r2SCAN on HSE06 geometries predicts that a defect pair of interstitial oxygen and lanthanum-site silicon (O_i–Si_La) in hexagonal lanthana (charge 0, spin 1/2, about C1 symmetry, nucleus: La with 7 O at 2.35 to 2.74 Å, 2.64 Å from the atom with the most spin, mean of 2 alike) (remark: this charge is never the stable one; the isotropic part lacks core polarization) has an isotropic ¹³⁹La hyperfine coupling a of -11.8 MHz and an axial ¹³⁹La hyperfine coupling b (A∥ = a + 2b) of -1.26 MHz.
DD-PBE0 on HSE06 geometries gives La on Zr's site next to N on O's site in ZrSiO4 in I41/amd (charge +1, spin 1/2, about C1 symmetry, nucleus: La with 7 O at 2.29 to 2.47 Å and 1 N at 2.64 Å, part of the defect, 2.64 Å from the atom with the most spin) (remark: a lower, rearranged state exists; the isotropic part lacks core polarization) an isotropic ¹³⁹La hyperfine coupling a of 39.5 MHz and an axial ¹³⁹La hyperfine coupling b (A∥ = a + 2b) of 23.6 MHz.
PBEsol on HSE06 geometries gives a defect pair of aluminum-site zirconium and aluminum-site lanthanum (ZrAl–LaAl) in alpha-aluminum oxide in R-3c, no. 167 (charge -1, spin 1, about C1 symmetry, nucleus: La with 8 O at 2.16 to 3.06 Å, part of the defect, 2.79 Å from the atom with the most spin) (remark: hardly checked against measurements for such a metal; the orbital term is left out, and may be large; the isotropic part lacks core polarization) an isotropic ¹³⁹La hyperfine coupling a of 60.0 MHz and an axial ¹³⁹La hyperfine coupling b (A∥ = a + 2b) of 14.3 MHz.